At the DFT-PBEsol level, ordered Sn0.4Ge0.6Se0.2Te0.8 (100) (Imm2) (4.2 Å thick layer) shows an ionization energy of 4.31 eV.
According to r2SCAN+D3(BJ), a two-dimensional structure of ordered Sn0.6Ge0.4Se2 (C2/m) (layer count 1) has an ionization energy of 6.12 eV.
According to DFT-PBEsol, the (100) surface of BeHgS2 (Pna21) (12.8 Å film) has an ionization energy of 6.05 eV.
At the DFT-r2SCAN level, As2 Ga1 In5 Sb4 (100) (C2) (13.4 Å thick layer) shows an ionization energy of 4.73 eV.
According to DFT-r2SCAN, a neutral carbon vacancy (VC) in a sheet of CoC4N2H4Cl2 (26 atoms/cell) (remark: doubtful) has an ionization energy of 5.42 eV.
According to DFT-r2SCAN, bismuth replacing lanthanum (BiLa) in a sheet of F1 I2 La1 (substituted fraction x = 1/9) has an ionization energy of 6.81 eV.
At the r2SCAN+D3(BJ)-ATM+SOC level, Ge1 Te2 (001) (C2/c) (20.1 Å thick layer) shows an ionization energy of 5.33 eV.
At the DFT-HSE06 level, Nb1 O5 V1 (010) (P21/m) (9.2 Å thick layer) shows an ionization energy of 7.68 eV.